Simulation summary

compound, symmetry, case, theory, DOS within ~0.2 eV of E_F [states/eV per atom]
Ti5Sn, No. 65, -, SOGGA, 1.217
titanium digermanide (TiGe2), No. 180, "(11-20) surface, 10.6 Å thick film", hybrid DFT (HSE06), 0.381